Computed values

Task: estimate the rev-vdW-DF2//r²SCAN+rVV10 result for the reaction Si-H* + Cu(acac)2 → Si-Cu(acac)* + Hacac (ligand exchange on a hydrogen-ended surface) on dimerized Si(100)-(2×1), θ(H) = 1 ML, one H on every dimer atom (1.18 nm² slab cell) (remark: not checked against measurements).
Answer: adsorption energy before reaction (negative if bound) -0.67 eV, reaction energy (from the separated reactants to the separated products) 0.15 eV, reaction energy (from the separated reactants to the adsorbed products, before desorption) -0.47 eV and desorption energy of the gaseous product 0.63 eV

Q: What does rev-vdW-DF2 give for dissociation of adsorbed Al(CH₃)₂Cl into adsorbed Al(CH₃)Cl and CH₃ on the (101) surface of θ-CuAl₂, Al/Cu-terminated?
A: The Al-C distance in the transition state (breaking bond) is 2.74 Å, the magnitude of the transition state's imaginary frequency (rigid slab) is 76 cm-1, the net Bader charge on the adsorbate in the transition state is -0.21 e and the zero-point correction to the forward barrier is -0.01 eV.

Q: What does PBEsol on r²SCAN+rVV10 geometries give for a ferroelectric Pca2_1 HfO₂(001) film sandwiched between Pt(110) electrodes under short-circuit conditions (8 cation planes thick, fcc Pt strained to fit the film, abrupt single-domain model, polarization counted from cubic fluorite, polarized from bottom to top, with one O moved from the film's outermost layer into the electrode at the top interface, one per 79 Å², neutral cell) (remark: the same calculation in r2SCAN+rVV10 missed its lab check; the electrode is strained by up to 6.2%; an electrode reconstructed; the defect may be spread over several sites)?
A: The energy to move that O into the electrode is 3.76 eV.

Q: What does DFT-r2SCAN give for an O atom (bonded to 3 In and 1 Zn; 3.21 Å from the defect) at an O vacancy holding one H (charge -1; as H on metal; the missing O was bonded to 2 In and 2 Zn; nearest metals Zn at 2.1 Å, Zn at 2.2 Å, In at 2.5 Å, In at 2.5 Å and In at 3.2 Å) in amorphous In-Zn oxide (In:Zn = 2:1) (remark: such values missed their lab check; a learned potential made the glass; the structure isn't a minimum in HSE06; it may ionize in a larger cell; metals trap two of the electrons, and in HSE06 such forms are almost never as stable as charge +1; includes a lasting rearrangement of the glass)?
A: The quadrupole coupling C_Q of ¹⁷O is 2.61 MHz and the field-gradient asymmetry η is 0.72.

Task: estimate the ωB97M-V//r²SCAN+rVV10 result for HBr on an AlN(0001) slab with OH on three out of four top Al atoms and H₂O on the others (1.00 intact molecules per nm²) (remark: not checked against measurements; the slab has an unscreened polarization field; the surface is metastable, as it has a lower form; at best metastable, as a reacted form is lower in r2SCAN+rVV10).
Answer: adsorption energy (negative if bound) -0.19 eV

Task: estimate the DFT-PBEsol result for polar orthorhombic (Pca21) Hf₀.₅Zr₀.₅O₂ with Ag on 6.25% of the cation sites and compensating vacancies on 4.69% of the O sites (0 GPa, Hf₁₅Zr₁₅Ag₂O₆₁ quasirandom supercell, single configuration) (remark: not checked against measurements).
Answer: lattice constant a 5.223 Å, lattice constant b 5.042 Å and lattice constant c 5.093 Å

Q: What does transition-state theory on HSE06-D3(BJ)//r²SCAN+rVV10 give for the reaction O-H* + Ti(NMe2)4 → O-Ti(NMe2)3* + HNMe2 (first ligand exchange) on hydroxylated cubic bixbyite In₂O₃(111) with 3.4 bridging OH groups per nm² (1.78 nm² slab cell) (remark: r2SCAN+rVV10 missed its lab check on barriers; a barrierless path may exist; a lower path may exist; other bonds change too)?
A: The log10 of the rate constant of crossing the barrier in s⁻¹ (from the adsorbed state, 100 °C) is 9.3, the log10 of the rate constant of crossing the barrier in s⁻¹ (from the adsorbed state, 200 °C) is 10.0, the log10 of the rate constant of crossing the barrier in s⁻¹ (from the adsorbed state, 300 °C) is 10.5 and the log10 of the rate constant of crossing the barrier in s⁻¹ (from the adsorbed state, 400 °C) is 10.9.

Task: estimate the r²SCAN+rVV10 result for the etch step (*N)SiF3 + HF(g) + HF(g) → *NH + HF(g) + SiF4(g) (HF breaking the last Si-N back bond, with a second HF as the proton's relay; once the site has reacted with 2 HF; the site also has a dative bond) on Si₃N₄(0001) (β phase) covered by NH₂ at 6.0 per nm² and NH at 6.0 per nm² (lateral cell area of 1.50 nm²) (remark: a proton is already shared or passed in the adsorbed state; other bonds change too; the reference surface relaxed to a lower form).
Answer: zero-point correction to the co-adsorption energy of both molecules before reaction 0.17 eV